When Sc3Au3Sb4 (I-43d) is calculated with r²SCAN, the shear elastic modulus is 35 GPa and the Young modulus is 93 GPa.